Simulation summary

CGe4PbSi4 (R3m); DFT-PBE; atomic volume: 21.3 Å³ per atom
Ni3Al (Fm-3m), at 6 GPa; DFT (LDA); mean density of states in a window of roughly ±0.2 eV centred on EF: 0.644 states/eV per atom; mean Fermi velocity ⟨vF⟩: 3.334 10⁵ m/s
Cs2RbAsBr6 (Fm-3m), +1.5% biaxial strain in the (001) plane; LAK; calculated minimum direct band gap: 3.219 eV
hydrogen chloride (I4mm), 4 GPa; rev-vdW-DF2; calculated VBM–CBM gap: 4.29 eV